Calculated properties

crystal & space group & theory & remark & ΔE$_f$ [eV atom⁻¹] \\
\hline
H$_3$CdSI$_3$ & P1 & r²SCAN+rVV10 & doubtful: it includes the strain energy of another functional's geometry & -0.47 \\